DFT results

According to rev-vdW-DF2, CH3 adsorbed on Si-terminated NiSi2(111) precovered with 5.2 CH3 per nm² (1.15 nm² cell) has a shortest C–Si bond length between adsorbate and surface of 1.90 Å and a C–H bond distance in the adsorbate of 1.10 Å.